formula & symmetry & functional & result & expt. \\
\hline
mercury gallium aluminum selenide (HgGaAlSe$_4$) & I-4 & r2SCAN+rVV10 & mass density 5.76 g/cm³; decomposition energy (negative if stable) 18 meV/atom; cohesive energy 3.31 eV/atom & - \\
lithium aluminum iodide (LiAlI$_4$) & Pmn2$_1$ & r2SCAN+rVV10 & mass density 4.15 g/cm³; decomposition energy (negative if stable) 36 meV/atom; cohesive energy 2.81 eV/atom & - \\
BiAl2Te2 & P-3m1 & r2SCAN+D4 & mass density 5.14 g/cm³; decomposition energy (negative if stable) 30 meV/atom & - \\
CsCl-type IrAl & - & r²SCAN & mass density 13.58 g/cm³; cohesive energy 6.40 eV/atom; electronic DOS g(E$_F$) 0.18 per eV per atom & density 13.709 g/cm³ (X-ray) \\
Co-Cu compound CoCu & P4/mmm & r²SCAN & mass density 9.04 g/cm³; decomposition energy (negative if stable) 148 meV/atom; cohesive energy 4.16 eV/atom; electronic DOS g(E$_F$) 0.43 per eV per atom & - \\
Mg-In compound MgIn$_2$ & I4/mmm & r²SCAN & mass density 5.88 g/cm³; decomposition energy (negative if stable) 35 meV/atom; cohesive energy 2.24 eV/atom; electronic DOS g(E$_F$) 0.39 per eV per atom & - \\
thallium barium tantalum oxide (TlBa$_2$TaO$_6$) & I4/m & r²SCAN & mass density 8.40 g/cm³; decomposition energy (negative if stable) -38 meV/atom; cohesive energy 5.79 eV/atom & - \\
lithium iridium fluoride (Li$_2$IrF) & P6$_3$/mmc & optB86b-vdW & mass density 8.81 g/cm³; decomposition energy (negative if stable) 55 meV/atom; electronic DOS g(E$_F$) 0.39 per eV per atom & - \\
Ba6N3ClF2 & P-3m1 & r2SCAN+rVV10 & mass density 5.41 g/cm³; decomposition energy (negative if stable) 2 meV/atom; cohesive energy 4.47 eV/atom & - \\
rubidium sodium oxide (RbNaO) & P6$_3$/mmc & r2SCAN+rVV10 & mass density 3.73 g/cm³; cohesive energy 2.80 eV/atom & - \\
cesium tin fluoride (Cs$_2$SnF$_6$) & P-3m1 & r²SCAN & mass density 4.78 g/cm³; decomposition energy (negative if stable) -66 meV/atom; cohesive energy 4.12 eV/atom & - \\
OsSeS & Pmn2$_1$ & r²SCAN & mass density 9.79 g/cm³; decomposition energy (negative if stable) 39 meV/atom; cohesive energy 4.85 eV/atom & - \\
Sc$_4$NI$_5$ & C2/m & r2SCAN+rVV10 & mass density 5.06 g/cm³; decomposition energy (negative if stable) 48 meV/atom; cohesive energy 4.25 eV/atom; electronic DOS g(E$_F$) 0.18 per eV per atom & - \\
magnesium iridium boride (Mg$_3$Ir$_5$B$_2$) & P4/mbm & r²SCAN & mass density 13.29 g/cm³; cohesive energy 5.80 eV/atom; electronic DOS g(E$_F$) 0.289 per eV per atom & - \\
TaNbTe$_2$I$_2$ & C2/m & r2SCAN+rVV10 & mass density 7.46 g/cm³; decomposition energy (negative if stable) 23 meV/atom; cohesive energy 4.38 eV/atom; electronic DOS g(E$_F$) 0.28 per eV per atom & - \\
titanium tin boride (Ti$_6$Sn$_2$B) & P-62m & r²SCAN & mass density 5.88 g/cm³; cohesive energy 4.97 eV/atom; electronic DOS g(E$_F$) 0.585 per eV per atom & - \\
NbGeSb & P4/nmm & r²SCAN & mass density 8.30 g/cm³; decomposition energy (negative if stable) -47 meV/atom; electronic DOS g(E$_F$) 0.24 per eV per atom & - \\
potassium zinc arsenide (KZnAs) & P-6m2 & r²SCAN & mass density 3.77 g/cm³; decomposition energy (negative if stable) 9 meV/atom; cohesive energy 2.33 eV/atom & - \\
MoP2Se2 & P63/mmc & r2SCAN+D4 & mass density 5.03 g/cm³; decomposition energy (negative if stable) 30 meV/atom & - \\
lithium manganese fluoride (LiMnF$_3$) & R3c & r2SCAN+U & mass density 3.60 g/cm³; decomposition energy (negative if stable) 18 meV/atom & - \\
strontium tantalum nitride (Sr$_2$TaN$_3$) & Cmc2$_1$ & r2SCAN+rVV10 & mass density 6.90 g/cm³; decomposition energy (negative if stable) 21 meV/atom; cohesive energy 5.82 eV/atom & - \\
palladium copper hydride (PdCuH$_2$) & P-4m2 & r²SCAN & mass density 8.31 g/cm³; cohesive energy 3.15 eV/atom; electronic DOS g(E$_F$) 0.245 per eV per atom & - \\
Y$_6$B$_7$F$_6$ & C2/m & r2SCAN+rVV10 & mass density 4.93 g/cm³; decomposition energy (negative if stable) 181 meV/atom; cohesive energy 6.07 eV/atom; electronic DOS g(E$_F$) 0.18 per eV per atom & - \\
Zr3Ga & I-4 & PBE & mass density 6.65 g/cm³; decomposition energy (negative if stable) 31 meV/atom; cohesive energy 5.63 eV/atom; electronic DOS g(E$_F$) 1.08 per eV per atom & - \\